Crystal; System; Functional; Remark; Switching barrier Eb [meV per formula unit]
polar Pca2₁ phase of ZrO2 with 12.5 cat.% Sc and compensating vacancies on 3.12% of O sites; (111) film at 0% biaxial strain, one quasi-random Zr28Sc4O62 cell, uniform polarization reversal through the tetragonal structure; HSE06 on r2SCAN+rVV10 geometries; "not checked against measurements; the polar phase is strongly distorted"; 12.1
wurtzite-type AlN with gallium substituted on 8.33% and gadolinium on 8.33% of the cation sites; stress-free, one quasi-random Al40Ga4Gd4N48 cell, lowest unconstrained path found for polarization reversal in 48 formula units; r2SCAN+rVV10; not checked against measurements; 78.1